Simulation summary

We ran rev-vdW-DF2 on Ru(CO)₄(ads) on RuAl(100) (Al-term., 7.4 CO/nm² preadsorbed) (1.07 nm² cell) (remark: this method missed its lab check on clean surfaces; an adsorbed state may be short-lived) and found that its chemisorption or physisorption energy (negative if bound) is -2.41 eV.